* AsSeS in P21: r2SCAN+rVV10 shear modulus 5.0 GPa, Young's modulus 13.4 GPa, Poisson ratio 0.33, density 3.85 g/cm³, hydrostatic bulk modulus 12.5 GPa, universal anisotropy index 1.3